First-principles data

Task: estimate the DFT-HSE06 result for RbNaBeCl4 in P21/m.
Answer: calculated band gap 6.77 eV

Q: What does r²SCAN+SOC give for LiAgPdBr6 in P-31c?
A: The r2SCAN Eg w/ SOC is 0.51 eV.